According to vdW-DF2, K2Y2Se3S (space group Cm) has a mixing energy relative to KYS$_2$ and KYSe$_2$ in the P$\bar{3}$m1 structure of 4.712 meV/atom.